compound; symmetry; system; functional; remark; result
O/Ru(0001) at θ = 1/4 ML, hcp hollow sites, (2×2); -; band of the antisymmetric C-H stretch of CH3 bonded to Pt (4 modes per cell) at the reacting site after the step Pt(MeCp)Me3 → Pt(MeCp)Me2* + Me*, simulation cell of 1.0 nm²; PBEsol; the product may have lower forms; average length of the bonds undergoing the stretching vibration 1.103 Å
α-quartz silicon(IV) oxide; -; Cd on the Si site (Cd_Si), charge +2, spin 2, about C2 symmetry, nucleus: Si with 4 O at 1.58 to 1.68 Å, 1.68 Å from the atom with the most spin, mean of 4 alike; DD-PBE0 on HSE06 geometries; "a lower, rearranged state exists; the ground state is unsure; the isotropic part lacks core polarization"; "²⁹Si a_iso 8.62 MHz; anisotropic ²⁹Si hyperfine constant b (A∥ = a + 2b) -0.24 MHz"
α-AlF3(01-12) at its fivefold site; -; ligand transfer F* + SiHCl(CH3)2 → H* + SiFCl(CH3)2, which hands H to a top Al atom (originally bonded to 5 F), 1.92 nm² cell; rev-vdW-DF2//r2SCAN+rVV10; "r2SCAN+rVV10 missed its lab check on barriers; a lower path may exist"; "reaction barrier with respect to the adsorbed reactant 2.00 eV; saddle-point energy relative to the separated reactants 1.07 eV; reverse activation barrier relative to the adsorbed products 0.10 eV"
MoC; P-6m2; F migration by the interstitial mechanism, on the way F takes a site of C and pushes that atom out, in the slowest direction, within the (001) plane; r2SCAN+rVV10 + harmonic transition-state theory on rescaled r2SCAN geometries and vibrations; "not checked against measurements; most of the impurity would be trapped at vacancies, so a measured diffusivity would be lower"; "common logarithm of the diffusion constant in m² s⁻¹ at 100 °C -42.4; common logarithm of the diffusion constant in m² s⁻¹ at 400 °C -26.5; common logarithm of the diffusion constant in m² s⁻¹ at 800 °C -19.1; activation energy for diffusion from the Arrhenius slope at 400 °C 2.64 eV; log₁₀ of the diffusivity prefactor in m²/s at 400 °C -6.7"
hafnium zirconate; #7; Mn on the Hf site (Mn_Hf), polar orthorhombic phase, Hf and Zr in alternate (001) planes, charge -2, spin 5/2, about C1 symmetry, nucleus: O with 1 Zr at 2.04 Å, 1 Hf at 2.06 Å and 1 Mn at 2.09 Å, 2.09 Å from the atom with the most spin; PBEsol on HSE06 geometries; -; "¹⁷O A_iso -6.39 MHz; axial component of the ¹⁷O hyperfine tensor, (A∥ − A_iso)/2 -0.87 MHz; ¹⁷O quadrupolar coupling constant CQ 1.25 MHz; local spin population from Voronoi analysis 0.062 electrons"
Nb4N3; I4/mmm; Zr migration by the vacancy mechanism, on Nb's site, paired with a vacancy of Nb; PBEsol on r2SCAN geometries; not checked against measurements; impurity–vacancy binding energy (positive if attractive) 0.06 eV
the reaction SiBr2Cl2* → SiBr2Cl* + Cl* on Si-terminated HfSi(210) (axes b < c < a); -; -; harmonic transition-state theory on rev-vdW-DF2; "this method missed its lab check on barriers; the saddle is mainly another motion than the bond's breaking"; "log10 of the rate constant of the forward reaction in s⁻¹ at 200 °C 9.8; log10 of the rate constant of the forward reaction in s⁻¹ at 300 °C 10.3; log10 of the rate constant of the forward reaction in s⁻¹ at 400 °C 10.6; log₁₀(k_−1/s⁻¹), reverse step, per site with θ = 1 for each reacting adsorbate, T = 300 °C -10.8; log10 of the reaction probability per incident gas molecule at 300 °C -0.2"
hydroxylated α-Al2O3(0001) (15.3 bridging OH/nm²); -; "C atom (in a molecule with no bond to the surface; bonded to H and 2 C; one of 5 alike) of intact adsorbed SiPh(OMe)3, adsorbed at an areal density of 0.73/nm²"; r2SCAN ΔSCF on r2SCAN+rVV10 geometries; not checked against measurements; "core-level C 1s binding-energy shift (relative to C bonded to H and 2 C in gaseous SiPh(OMe)3, a mean over 5 such atoms) -0.42 eV; initial-state part of the C 1s shift (relative to C bonded to H and 2 C in gaseous SiPh(OMe)3, a mean over 5 such atoms) 0.39 eV; final-state (screening) part of the C 1s shift (relative to C bonded to H and 2 C in gaseous SiPh(OMe)3, a mean over 5 such atoms) -0.81 eV"